With HSE06 on r²SCAN geometries, we obtain for an O atom (neighbours Zn at 1.85 Å (which has 3 O), In at 2.08 Å (6 O), In at 2.12 Å (5 O); 2.79 Å from the defect) at interstitial H (charge 0; as H on metal; nearest metals Zn at 1.7 Å, Ga at 2.0 Å, Zn at 3.3 Å, Zn at 3.7 Å and In at 3.7 Å) in reduced-density amorphous InGaZnO₄ (ρ = 4.75 g cm⁻³) (remark: a learned potential made the glass; the structure isn't a minimum in HSE06; this form is never the stable one in HSE06) a one-third of the trace of the ¹⁷O hyperfine tensor of -18.8 MHz, a principal ¹⁷O hyperfine coupling constant of smallest magnitude of -0.2 MHz, a principal ¹⁷O hyperfine coupling constant of intermediate magnitude of -0.7 MHz and a ¹⁷O hyperfine principal value (largest in magnitude) of -55.5 MHz.